[HSE06+SOC] BaZn3V2O8(OH)2 (R-3m), holes: Seebeck coefficient (1e+18 cm⁻³ doping, 300 K) = 684 uV/K, Seebeck coefficient (1e+19 cm⁻³ doping, 300 K) = 486 uV/K, Seebeck coefficient (1e+20 cm⁻³ doping, 300 K) = 291 uV/K, Seebeck coefficient (1e+21 cm⁻³ doping, 300 K) = 117 uV/K
[HSE06+SOC] BaLaAlO4 (P212121), holes: Seebeck coefficient (1e+18 cm⁻³ doping, 300 K) = 745 uV/K, Seebeck coefficient (1e+19 cm⁻³ doping, 300 K) = 547 uV/K, Seebeck coefficient (1e+20 cm⁻³ doping, 300 K) = 348 uV/K, Seebeck coefficient (1e+21 cm⁻³ doping, 300 K) = 153 uV/K
[HSE06+SOC] lithium potassium sulphate (KLiSO4) (P31c), conduction electrons: Seebeck coefficient (1e+18 cm⁻³ doping, 300 K) = -427 uV/K, Seebeck coefficient (1e+19 cm⁻³ doping, 300 K) = -234 uV/K, Seebeck coefficient (1e+20 cm⁻³ doping, 300 K) = -81 uV/K
[r2SCAN+SOC] Li3CuO3 (P42/mnm), p-type carriers (remark: The undoped crystal's own electrons and holes change the coefficient by 10 μV/K or more up to 10¹⁸ per cm³ at 900 K, and the second set's often at heavier doping and lower temperature too. Those values hang on the gap, and on giving electrons and holes the same relaxation time. r2SCAN usually makes a gap too narrow. HSE06 gives these bands a gap of 2.91 eV; The holes are so heavy that they may hop rather than move in bands, which the calculation assumes): Seebeck coefficient (1e+18 cm⁻³ doping, 300 K) = 798 uV/K, Seebeck coefficient (1e+19 cm⁻³ doping, 300 K) = 600 uV/K, Seebeck coefficient (1e+20 cm⁻³ doping, 300 K) = 402 uV/K, Seebeck coefficient (1e+21 cm⁻³ doping, 300 K) = 208 uV/K
[r2SCAN+SOC] KNaThF6 (P-3), p-type carriers (remark: The holes are so heavy that they may hop rather than move in bands, which the calculation assumes): Seebeck coefficient (1e+18 cm⁻³ doping, 300 K) = 830 uV/K, Seebeck coefficient (1e+19 cm⁻³ doping, 300 K) = 632 uV/K, Seebeck coefficient (1e+20 cm⁻³ doping, 300 K) = 434 uV/K, Seebeck coefficient (1e+21 cm⁻³ doping, 300 K) = 235 uV/K
[HSE06+SOC] LaTiNbO6 (C2), conduction electrons: Seebeck coefficient (1e+18 cm⁻³ doping, 300 K) = -710 uV/K, Seebeck coefficient (1e+19 cm⁻³ doping, 300 K) = -512 uV/K, Seebeck coefficient (1e+20 cm⁻³ doping, 300 K) = -315 uV/K, Seebeck coefficient (1e+21 cm⁻³ doping, 300 K) = -133 uV/K
[r2SCAN+SOC] dysprosium oxysulfide (Dy2O2S) (P-3m1), conduction electrons: Seebeck coefficient (1e+18 cm⁻³ doping, 300 K) = -497 uV/K, Seebeck coefficient (1e+19 cm⁻³ doping, 300 K) = -302 uV/K, Seebeck coefficient (1e+20 cm⁻³ doping, 300 K) = -127 uV/K, Seebeck coefficient (1e+21 cm⁻³ doping, 300 K) = -38 uV/K
[HSE06+SOC] Mg3In2F8 (C2/m), conduction electrons: Seebeck coefficient (1e+18 cm⁻³ doping, 300 K) = -578 uV/K, Seebeck coefficient (1e+19 cm⁻³ doping, 300 K) = -381 uV/K, Seebeck coefficient (1e+20 cm⁻³ doping, 300 K) = -194 uV/K, Seebeck coefficient (1e+21 cm⁻³ doping, 300 K) = -57 uV/K